With DFT (r2SCAN), we obtain for Hf2PbC in P63/mmc a lowest optical phonon at the zone centre (negative if imaginary) of 44.74 cm⁻¹.
With DFT (PBEsol), we obtain for LaZnAl$_{2}$Si in I4mm a lowest optical phonon at the zone centre (negative if imaginary) of 115.6 cm⁻¹, a resistivity from phonons at 300 K (in the basal plane) of 24.37 μΩ cm, a resistivity from phonons at 300 K (along c) of 15.53 μΩ cm, an electron-phonon coupling constant λ of 0.456 and an electrons' mean free path at 300 K of 6.653 nm.
Calculations on SrS$_{2}$ in I4/mcm with DFT (PBEsol) yield a lowest optical phonon at the zone centre (negative if imaginary) of 51.10 cm⁻¹, a mean lattice thermal conductivity at 300 K of 4.351 W/(m K), a lattice thermal conductivity across the c axis at 300 K of 4.418 W/(m K), a lattice thermal conductivity along the c axis at 300 K of 4.218 W/(m K) and a mean lattice thermal conductivity at 300 K with a single isotope of each element of 4.375 W/(m K).
With DFT (r2SCAN), we obtain for Nb$_{2}$IrPt$_{5}$ in I4/mmm (uniaxially strained by -3% along [100]) a lowest optical phonon at the zone centre (negative if imaginary) of 59.73 cm⁻¹.
Calculations on CsF$_{2}$ in I4/mmm (sheared by +3.6% between the [110] and [001] axes) with DFT (r2SCAN) yield a lowest optical phonon at the zone centre (negative if imaginary) of 118.7 cm⁻¹.
Calculations on SiC in P3m1 (-1.5% biaxial strain parallel to (11-20)) with DFT (r2SCAN) yield a lowest optical phonon at the zone centre (negative if imaginary) of 171.5 cm⁻¹.
With hybrid DFT (HSE06), we obtain for CdY$_{2}$Ag in P4/mmm (+1.2% biaxial strain parallel to (001)) a lowest optical phonon at the zone centre (negative if imaginary) of 70.44 cm⁻¹.
With DFT (r2SCAN), we obtain for CuAu-ordered Ga$_{0.5}$Al$_{0.5}$N a lowest optical phonon at the zone centre (negative if imaginary) of 258.7 cm⁻¹, a mean lattice thermal conductivity at 300 K of 149.3 W/(m K), a lattice thermal conductivity across the c axis at 300 K of 162.8 W/(m K) and a mean lattice thermal conductivity at 300 K with a single isotope of each element of 159.8 W/(m K).